First-principles data

With MACE-MPA-0 (machine-learned potential), we obtain for the (110) surface of CuPtHf2 (P4/mmm, no. 123) (thickness t = 7.0 Å) a surface energy of 1.46 J m-2.

With PBE, we obtain for the (110) surface of AlBAs2 (C2/m) (10.5 Å film) a surface energy of 0.90 J m-2.

With SCAN, we obtain for the Te_P defect in HfCu2P2 (P-3m1, no. 164) (site fraction 1/12) a density of states within about 0.4 eV of the Fermi energy of 0.174 states/eV per atom.

As measured, bulk HfO2 (phase not stated) has a band gap of 5.8 eV (approximate value). With HSE06@PBE, we obtain for the (001) surface of HfO2 (Pbca) (5.0 Å film) a calculated VBM–CBM gap of 4.94 eV.

Calculations on the (110) surface of Al2TaTi (Pmmm, no. 47) (thickness t = 4.6 Å) with PBEsol yield a density of states within about 0.2 eV of the Fermi energy of 1.262 states/eV per atom.

Calculations on the (010) surface of ordered Mg0.6Cd0.4O (Immm, no. 71) (thickness t = 6.7 Å) with PET-OMat-S (machine-learned potential) yield a surface energy of 0.61 J m-2.

Calculations on Ge2ScGaTe5 (P3m1) with PBE yield a calculated VBM–CBM gap of 0.00 eV.

Calculations on In3AlSc2N6 (Cm, no. 8) with PBEsol yield a formation energy from the elements of -0.76 eV atom⁻¹.

With PBE+D3(BJ), we obtain for a 2D sheet of Sb4S3SeTe2 (Pm, no. 6) (3-layer-thick film) a nearest-neighbor distance averaged over all atoms of 2.782 angstrom, an out-of-plane distance between the outermost atoms of 25.97 angstrom and a mean interlayer spacing ⟨d⟩ of 9.498 angstrom.

Experiment gives AlP (F-43m) a smallest direct gap of 3.6 eV (298 K, at zone centre). With HSE06, we obtain for zinc-blende AlP (F-43m) a calculated min. direct gap of 4.209 eV.

With PBE, we obtain for ordered In0.25Ga0.75 (Pmmm, no. 47) a density of states within about 0.4 eV of the Fermi energy of 0.415 states/eV per atom.

Calculations on a 2D sheet of TiHf2S6 (C2/m, no. 12) (1-layer slab) with r2SCAN (remark: doubtful: it includes the strain energy of another functional's geometry) yield a formation energy from the elements of -1.70 eV atom⁻¹.